DFT results

Formula, Case, Theory, Remark, Result
pristine (100) surface of TiN, "Mo(CO)6 adsorbed on a full inhibitor layer of 3-hexyne (bound by hexyne → C6H9* + ½ H2; 2.8 per nm²), less one molecule per cell,, 1.78 nm² of surface per supercell", transition-state theory on optB88-vdW//r2SCAN+rVV10, not checked against measurements; with estimated vibrations, activation energy for molecular desorption from the Arrhenius equation at 250 °C 0.84 eV; log10 of the molecular desorption rate constant in s⁻¹ at 150 °C 8.8; log10 of the molecular desorption rate constant in s⁻¹ at 250 °C 10.8; log10 of the molecular desorption rate constant in s⁻¹ at 350 °C 12.1
amorphous HfO2 with 6.7 OH/nm², "reaction O-H* + InMe3 → O-InMe2* + CH4 (InMe3 = trimethylindium) at a full inhibitor layer of butanethiol (bound by BuSH + OH* → C4H9S* + H2O; 3.3 per nm²), 1.19 nm² of surface per supercell", rev-vdW-DF2//r2SCAN+rVV10, not checked against measurements; one patch of a glass that a learned potential made, "transition-state energy referenced to the reactants at infinite separation -0.14 eV; E_TS − E_IS, with the adsorbed state as initial state (IS) 0.64 eV; E_TS(inhibited) − E_TS(uninhibited), each at its best site 0.42 eV; energy of the adsorbed products relative to the separated reactants -1.99 eV; reaction energy between isolated reactants and isolated products -1.86 eV"
"W(110), with half a layer of O in threefold hollows (2×1)", "reaction [C4H9S]* + MoCl5 → Cl* + [C4H9S]MoCl4 at a full inhibitor layer of butanethiol (bound by BuSH → C4H9S* + ½ H2; 5.3 per nm²), 1.70 nm² cell", optB88-vdW//r2SCAN+rVV10, not checked against measurements, energy of the adsorbed products relative to the separated reactants -1.42 eV; reaction energy between isolated reactants and isolated products 0.18 eV
clean Ru(0001), "reaction Ru(tmm)(CO)3 → C7H5O3Ru* + H* (by C-H scission; Ru(tmm)(CO)3 = tricarbonyl(trimethylenemethane)ruthenium) at a full inhibitor layer of 1-octanethiol (bound by OctSH → C8H17S* + ½ H2; 5.7 per nm²), less one molecule per cell,, cell footprint 1.57 nm², gas pressure set to 10 Pa", transition-state theory on r2SCAN+rVV10, "not checked against measurements; a higher saddle may lie on the way; assumes that the H is carried off; from a constrained structure, not a true saddle; the inhibitors move aside, over an unknown barrier; the reference layer relaxed to a lower form; the top may be a constrained point on the way into the layer; with estimated vibrations", "log10 of the net rate per site in s⁻¹ at 150 °C, for this reaction in the absence of competing ones -16.1; log10 of the net rate per site in s⁻¹ at 250 °C, for this reaction in the absence of competing ones -13.4; log10 of the net rate per site in s⁻¹ at 350 °C, for this reaction in the absence of competing ones -11.5"